First-principles data

crystal & space group & system & functional & remark & result & measured \\
\hline
(010) Fe$_2$CoNi$_3$ surface & Cmmm & 20.9 Å slab & r2SCAN meta-GGA & - & mean distance to the nearest neighbour 2.456 Å; distance between the film's outermost nuclei 19.36 Å; shortest distance between two atoms 2.427 Å & - \\
(010) Zr$_2$PtGe surface & P2$_1$/m & 7.8 Å slab & r2SCAN meta-GGA & - & mean distance to the nearest neighbour 2.647 Å; distance between the film's outermost nuclei 6.150 Å; shortest distance between two atoms 2.624 Å & - \\
Cs2MnSnTe4 & P-1 & - & DFT-LDA & - & largest spin moment on one atom 4.628 μB & - \\
(001) Mg$_5$Pt$_6$Al surface & Immm & 18.7 Å slab & r2SCAN meta-GGA & - & density of states within about 0.2 eV of the Fermi level 0.316 states/eV per atom & - \\
La$_2$AuAl$_6$Ge$_4$ & R$\bar{3}$m & neutral vacancy on the gold sublattice (V$_\text{Au}$), 52 atoms per supercell & r2SCAN meta-GGA & - & density of states within about 0.4 eV of the Fermi level 0.278 states/eV per atom & - \\
(11$\bar{2}$0) Ti$_4$CrAlC$_2$ surface & P$\bar{6}$m2 & 6.0 Å slab & GGA-PBEsol & doubtful & mean distance to the nearest neighbour 2.113 Å; distance between the film's outermost nuclei 4.462 Å; shortest distance between two atoms 1.964 Å & - \\
(10$\bar{1}$0) Sc$_3$RhGa$_3$Si$_2$ surface & P$\bar{6}$2m & 17.0 Å slab & HSE12 & - & work function 3.60 eV & - \\
AuCu3-type USn$_3$ & - & - & HSE06 hybrid DFT & not the ground state; doubtful & net magnetic moment 0.62 μB/atom & - \\
Hf$_2$NbCr$_2$C$_5$ & R3m & neutral niobium antisite on the hafnium site (Nb$_\text{Hf}$) (site 1 of 2), 40 atoms per supercell & GGA-PBEsol & doubtful: the cells may differ in a second way, such as a distortion that only some of them made, so their differences needn't come from the stated change & net spin moment of the cell 3.49 μB & - \\
Sc$_2$MoCr & P4mm & - & DFT-LDA & - & density of states within about 0.4 eV of the Fermi level 1.063 states/eV per atom & - \\
rock-salt chromium mononitride & Fm$\bar{3}$m & - & TM & not the ground state & formation energy -0.51 eV/atom & formation enthalpy -123.5 kJ/mol (fcc, 298 K) \\
Li2ZnSiS4 & C2 & - & DD-RSH-CAM & - & median energy of the optical transitions 8.643 eV & - \\
(101) Ca$_4$PtAu surface & P4/mmm & 16.2 Å slab & vdW-DF-C09 & - & work function 1.76 eV & - \\
Sr$_4$Zn$_2$AlSi$_5$ & P$\bar{6}$m2 & neutral interstitial strontium (Sr$_\text{i}$), 36 atoms per supercell & TASK & - & density of states within about 0.4 eV of the Fermi level 0.281 states/eV per atom & - \\
TaMoS$_2$Se$_2$ & P2/m & freestanding sheet, thickness of 2 layers & r²SCAN+D3(BJ) & - & work function 5.62 eV & - \\
La$_2$Pt$_2$Au & P4/mbm & - & r²SCAN+D3(BJ)-ATM & doubtful & density of states within about 0.2 eV of the Fermi level 0.510 states/eV per atom & - \\
Co$_4$InSe$_8$ & F$\bar{4}$3m & germanium replacing indium (Ge$_\text{In}$), 1/4 substitution & GGA-PBEsol & - & density of states within about 0.4 eV of the Fermi level 0.592 states/eV per atom & - \\
TlF3 & Pnma & (010) surface, 3.5 Å film & HSE06 hybrid DFT & - & theoretical band gap 4.34 eV & - \\
(101) Co$_5$Si surface & P4/mmm & 9.9 Å slab & HSE06 hybrid DFT & doubtful: the cells may be in different spin or electronic states, so their differences needn't come from the stated change & density of states within about 0.2 eV of the Fermi level 0.239 states/eV per atom; spin polarisation near the Fermi level 1.05 %; largest spin moment on one atom 2.265 μB & - \\
Ni5Cu3Au & Imm2 & - & MACE-MPA-0 (machine-learned potential) & - & shear modulus (Hill average) 67.72 GPa; Young's modulus (Hill average) 178.3 GPa; highest zone-centre vibration of the computed cell 241.3 cm⁻¹; energy of mixing from Ni5Cu4 and Ni5Au4 in the I4/mmm structure 0.178 meV/atom; Poisson's ratio (Hill average) 0.317; longitudinal speed of sound in a polycrystal 4.918 km/s & - \\
Cu$_9$GaAl$_2$ & P4/mmm & - & r2SCAN meta-GGA & - & density of states within about 0.4 eV of the Fermi level 0.279 states/eV per atom & - \\
(11$\bar{2}$0) Pd$_3$Au$_2$In$_2$Sn surface & R3m & 11.1 Å slab & HSE06 hybrid DFT & - & theoretical band gap 0.00 eV & - \\
GdNiO$_3$ (gadolinium nickelate) & Pnma & (100) face, 5.5 Å slab & HSE06 hybrid DFT & - & largest spin moment on one atom 6.923 μB & - \\
MgMnCu$_2$S$_4$ & I$\bar{4}$2m & - & r²SCAN+rVV10 & - & net magnetic moment 0.38 μB/atom & - \\
Hf$_2$SnS$_5$Se & Cm & freestanding sheet, 1-layer & HSE06+D3(BJ) & - & electron affinity 5.30 eV & - \\
LaAl$_4$ & Immm & - & r2SCAN meta-GGA & - & density of states within about 0.4 eV of the Fermi level 0.459 states/eV per atom & - \\
Ir$_4$CuAuZn$_6$ & C2/m & - & vdW-DF-C09 & - & volume 13.6 Å³/atom & - \\
Zr$_2$VSe$_6$ & R$\bar{3}$ & freestanding sheet, 1-layer & PBEsol+DMFT & - & largest lasting moment of a d shell in the paramagnet 1.311 μB; largest instantaneous moment of a d shell 2.038 μB; mass enhancement of the quasiparticles 2.153 & - \\
Mg$_7$Sb & P$\bar{6}$m2 & neutral magnesium antisite on the antimony site (Mg$_\text{Sb}$), magnesium-rich, 48 atoms/cell & vdW-DF-cx & doubtful: it includes the strain energy of another functional's geometry & formation energy 0.11 eV & - \\
Hf$_2$TaAu & P4/mmm & - & r²SCAN+rVV10 & - & density of states within about 0.4 eV of the Fermi level 0.882 states/eV per atom & - \\
Rb$_2$TeO$_4$ (rubidium tellurate) & I4/mmm & neutral vacancy on the oxygen sublattice (V$_\text{O}$) (next to 1 Te), 35 atoms per supercell & r2SCAN meta-GGA & - & theoretical widest gap near the Fermi level 2.467 eV; theoretical gap between filled and empty levels 2.467 eV & - \\
Sc2HfIn3 & P4/mmm & neutral Sc vacancy, 24-atom cell & r2SCAN meta-GGA & - & density of states within about 0.4 eV of the Fermi level 0.686 states/eV per atom & - \\